- MoTi₃HfC₅ [R3m]: PET-OMat-S (machine-learned potential) (remark: without LO-TO splitting) highest optical phonon frequency at Γ 706 1/cm
- AlGaBP₃ [Cm]: SevenNet-0 (machine-learned potential) (remark: without LO-TO splitting) highest optical phonon frequency at Γ 565 1/cm
- BiK₂SbO₄ [C2]: PBEsol (remark: without LO-TO splitting) highest optical phonon frequency at Γ 579 1/cm
- AlFe₂Ti [P4/mmm], -1.5% (100) biaxial strain: EAM (force field) (remark: without LO-TO splitting) highest optical phonon frequency at Γ 267 1/cm
- Mn₂PbF₆ [P3̄1m]: SevenNet-l3i5 (machine-learned potential) (remark: without LO-TO splitting) highest optical phonon frequency at Γ 382 1/cm
- La2Ir3CuAl4 [P-4m2]: PBEsol (remark: without LO-TO splitting) highest optical phonon frequency at Γ 353 1/cm
- Al₂Cu₂PtRu [Fmm2]: PET-OMAD-S (machine-learned potential) (remark: without LO-TO splitting) highest optical phonon frequency at Γ 379 1/cm
- InPd₂Hf [P4/mmm], under uniaxial strain of +1.5% in the [100] direction: PBEsol (remark: without LO-TO splitting) highest optical phonon frequency at Γ 166 1/cm
- AlIn₂SbAs₂ [Imm2]: PET-OMat-S (machine-learned potential) (remark: without LO-TO splitting) highest optical phonon frequency at Γ 316 1/cm
- AgNa₂AsSeS₃ [Cm]: MACE-MPA-0 (machine-learned potential) (remark: without LO-TO splitting) highest optical phonon frequency at Γ 370 1/cm
- FeHf₃ [P4/mmm]: MACE-MPA-0 (machine-learned potential) (remark: without LO-TO splitting) highest optical phonon frequency at Γ 147 1/cm
- Pt₃CaSi₂ [P6/mmm]: SevenNet-l3i5 (machine-learned potential) (remark: without LO-TO splitting) highest optical phonon frequency at Γ 363 1/cm
- Co₂Zr₃Sc₂ [C2/m]: PET-OMat-S (machine-learned potential) (remark: without LO-TO splitting) highest optical phonon frequency at Γ 207 1/cm
- Co₂Fe₂Cr₃ [Cm]: PET-OMat-S (machine-learned potential) (remark: without LO-TO splitting) highest optical phonon frequency at Γ 299 1/cm
- Pd₅Co [Amm2]: PET-OMat-S (machine-learned potential) (remark: without LO-TO splitting) highest optical phonon frequency at Γ 218 1/cm
- Ir₂U [Fd3̄m]: LDA (remark: doubtful; without LO-TO splitting) highest optical phonon frequency at Γ 261 1/cm
- NbAu [P4/mmm]: LDA (remark: without LO-TO splitting) highest optical phonon frequency at Γ 195 1/cm
- Zn₆AgTi [P4/mmm]: PET-MAD-S 1.6 (machine-learned potential) (remark: without LO-TO splitting) highest optical phonon frequency at Γ 254 1/cm
- C₃₄H₂₀F₄O₂ [P1̄]: rVV10 (remark: without LO-TO splitting) highest optical phonon frequency at Γ 3147 1/cm
- Zn₂Pb₃S₅ [I4/mmm]: MACE-MPA-0 (machine-learned potential) (remark: without LO-TO splitting) highest optical phonon frequency at Γ 344 1/cm
- AuCuRb₂I₆ [I4/mmm]: PBEsol (remark: without LO-TO splitting) highest optical phonon frequency at Γ 253 1/cm
- GaNi₂Cr [P4/mmm]: MACE-MPA-0 (machine-learned potential) (remark: without LO-TO splitting) highest optical phonon frequency at Γ 232 1/cm
- HgMgSr₂As₄ [I4̄m2]: PET-MAD-S 1.6 (machine-learned potential) (remark: without LO-TO splitting) highest optical phonon frequency at Γ 267 1/cm
- PbNi₂Y [P6₃/mmc]: PET-OMat-S (machine-learned potential) (remark: without LO-TO splitting) highest optical phonon frequency at Γ 177 1/cm